First-principles data

## RuPdZnSn [Pmmm, #47]
DFT-r2SCAN results
color coordinate L*: 72
a* (CIELAB colour): 3
colour coordinate b*: -1
metric chroma C*ab: 3

## Hf5Sn2C3 [R-3m, #166]
DFT-r2SCAN results
color coordinate L*: 75
a* (CIELAB colour): -1
colour coordinate b*: 1
metric chroma C*ab: 2

## La2Ir2Al [Cmce]
DFT-r2SCAN results
color coordinate L*: 76
a* (CIELAB colour): 1
colour coordinate b*: -2
metric chroma C*ab: 2

## ScCoGe3 [Cmmm, #65]
DFT-r2SCAN results
color coordinate L*: 76
a* (CIELAB colour): -3
colour coordinate b*: 2
metric chroma C*ab: 4

## Ho6Mn23 [Fm-3m, #225]
DFT-r2SCAN results
color coordinate L*: 78
a* (CIELAB colour): 0.00
colour coordinate b*: 7
metric chroma C*ab: 7

## La3IrPd [C2/m, #12]
DFT-r2SCAN results
color coordinate L*: 71
a* (CIELAB colour): 4
colour coordinate b*: 4
metric chroma C*ab: 5

## LaNiSb [P63mc, #186]
DFT-r2SCAN results
color coordinate L*: 71
a* (CIELAB colour): 2
colour coordinate b*: 9
metric chroma C*ab: 9

## In5Te [Cm, #8]
DFT-r2SCAN results
color coordinate L*: 89
a* (CIELAB colour): -1
colour coordinate b*: 0.00
metric chroma C*ab: 1

## Pt12ZnSb3 [P4/mmm, #123]
DFT-r2SCAN results
color coordinate L*: 82
a* (CIELAB colour): -3
colour coordinate b*: -1
metric chroma C*ab: 3

## Ba2Sr2Pd [P4/mmm, #123]
DFT-r2SCAN results
color coordinate L*: 80
a* (CIELAB colour): 4
colour coordinate b*: 25
metric chroma C*ab: 26

## SrAg2O3 [Pmmn, #59]
DFT-r2SCAN results
color coordinate L*: 71
a* (CIELAB colour): -3
colour coordinate b*: 9
metric chroma C*ab: 9

## SrPd7Bi2P2 [C2/m]
DFT-r2SCAN results
color coordinate L*: 75
a* (CIELAB colour): 1
colour coordinate b*: 2
metric chroma C*ab: 2